Simulation summary

MS2 run on trigonal TaPbSeS in P31m, No. 157 (remark: doubtful) finished: electronic density of states near the Fermi level (within about 0.4 eV) = 0.306 states/eV per atom